First-principles data

1. Ni3RuSi8 (No. 221): PET-OMat-S (machine-learned potential) Voigt–Reuss–Hill shear modulus 42.22 GPa, modulus of elasticity (Hill average) 116.2 GPa, max. Γ phonon freq. (computed cell) 421.1 cm^-1, excess enthalpy over a mechanical mixture of Fm-3m NiSi2 and Fm-3m RuSi2 -35.94 meV/atom
2. Sc3B5As4P4 (No. 6): PET-OMat-S (machine-learned potential) Voigt–Reuss–Hill shear modulus 17.55 GPa, modulus of elasticity (Hill average) 43.33 GPa, max. Γ phonon freq. (computed cell) 829.9 cm^-1
3. NiPd3GeSi3 (No. 6): PET-OMat-S (machine-learned potential) Voigt–Reuss–Hill shear modulus 48.75 GPa, modulus of elasticity (Hill average) 131.0 GPa, max. Γ phonon freq. (computed cell) 369.6 cm^-1, excess enthalpy over a mechanical mixture of Pm Ni4GeSi3 and Pm Pd4GeSi3 22.28 meV/atom
4. HgZnSeTe (No. 156): SevenNet-l3i5 (machine-learned potential) Voigt–Reuss–Hill shear modulus 14.24 GPa, modulus of elasticity (Hill average) 38.18 GPa, C11 59.71 GPa, C12 33.78 GPa, C13 24.95 GPa, C33 72.04 GPa
5. NaLi5CdCl8 (No. 71): SevenNet-0+D3(BJ) (machine-learned potential) Voigt–Reuss–Hill shear modulus 19.34 GPa, modulus of elasticity (Hill average) 48.95 GPa, max. Γ phonon freq. (computed cell) 342.2 cm^-1, excess enthalpy over a mechanical mixture of Fm-3m Na6CdCl8 and Fm-3m Li6CdCl8 9.735 meV/atom, Poisson's ratio (Voigt–Reuss–Hill average) 0.265, longitudinal sound speed in the polycrystalline material 4.726 km s⁻¹
6. MnFe3Ni2 (P4/mmm): PET-OMat-S (machine-learned potential) Voigt–Reuss–Hill shear modulus 86.63 GPa, modulus of elasticity (Hill average) 215.9 GPa, C11 298.7 GPa, C12 3.74 GPa, C13 114.2 GPa, C33 217.5 GPa
7. Pb8Se3STe4 (No. 139): PET-MAD-S 1.6 (machine-learned potential) Voigt–Reuss–Hill shear modulus 19.01 GPa, modulus of elasticity (Hill average) 49.13 GPa, max. Γ phonon freq. (computed cell) 148.2 cm^-1, Poisson's ratio (Voigt–Reuss–Hill average) 0.292, longitudinal sound speed in the polycrystalline material 2.872 km s⁻¹, isotropic aggregate VS 1.556 km s⁻¹
8. TiCrH (No. 38): MACE-MPA-0 (machine-learned potential) Voigt–Reuss–Hill shear modulus 56.48 GPa, modulus of elasticity (Hill average) 151.0 GPa, Poisson's ratio (Voigt–Reuss–Hill average) 0.337, longitudinal sound speed in the polycrystalline material 6.385 km s⁻¹, isotropic aggregate VS 3.170 km s⁻¹, Debye temperature from elastic constants 492.7 K
9. cubic strontium stannate: PBEsol Voigt–Reuss–Hill shear modulus 94.41 GPa, modulus of elasticity (Hill average) 235.8 GPa, C11 306.9 GPa, C12 81.54 GPa, C44 83.88 GPa, Poisson's ratio (Voigt–Reuss–Hill average) 0.249
10. Ba6SiGeO10 (No. 121): rigid-ion Morse (force field) Voigt–Reuss–Hill shear modulus 35.46 GPa, modulus of elasticity (Hill average) 89.18 GPa, max. Γ phonon freq. (computed cell) 892.0 cm^-1, Poisson's ratio (Voigt–Reuss–Hill average) 0.258, longitudinal sound speed in the polycrystalline material 4.335 km s⁻¹, isotropic aggregate VS 2.478 km s⁻¹
11. Al6PN5 (No. 8): SevenNet-l3i5 (machine-learned potential) Voigt–Reuss–Hill shear modulus 79.17 GPa, modulus of elasticity (Hill average) 204.9 GPa, max. Γ phonon freq. (computed cell) 664.7 cm^-1, Poisson's ratio (Voigt–Reuss–Hill average) 0.294, Vickers hardness (empirical model) 11.96 GPa, longitudinal sound speed in the polycrystalline material 9.399 km s⁻¹
12. Mo2TaNbO8 (No. 35): CHGNet 0.3.0 (machine-learned potential) (remark: doubtful: it relaxed to a cell whose proportions differ from the given one's by over 8%) Voigt–Reuss–Hill shear modulus 45.50 GPa, modulus of elasticity (Hill average) 125.2 GPa, max. Γ phonon freq. (computed cell) 701.6 cm^-1, excess enthalpy over a mechanical mixture of P-421m MoTaO4 and P-421m MoNbO4 0.485 meV/atom, Poisson's ratio (Voigt–Reuss–Hill average) 0.376, longitudinal sound speed in the polycrystalline material 5.905 km s⁻¹
13. GaSc2InO6 (No. 146): MACE-MPA-0 (machine-learned potential) Voigt–Reuss–Hill shear modulus 72.60 GPa, modulus of elasticity (Hill average) 190.2 GPa, C11 281.7 GPa, C12 138.5 GPa, C13 104.0 GPa, C33 249.8 GPa
14. TiVSiGe (No. 8): PET-OMat-S (machine-learned potential) Voigt–Reuss–Hill shear modulus 59.09 GPa, modulus of elasticity (Hill average) 155.0 GPa, max. Γ phonon freq. (computed cell) 402.7 cm^-1, excess enthalpy over a mechanical mixture of Pmm2 TiVGe2 and Pmm2 TiVSi2 11.32 meV/atom, Poisson's ratio (Voigt–Reuss–Hill average) 0.311, longitudinal sound speed in the polycrystalline material 6.204 km s⁻¹
15. PbGeC2 (P3m1): PBE Voigt–Reuss–Hill shear modulus 85.74 GPa, modulus of elasticity (Hill average) 206.5 GPa, C11 237.1 GPa, C12 60.81 GPa, C13 39.79 GPa, C33 292.9 GPa
16. Ti2SiGe (No. 12): PET-MAD-S 1.6 (machine-learned potential) Voigt–Reuss–Hill shear modulus 40.42 GPa, modulus of elasticity (Hill average) 109.4 GPa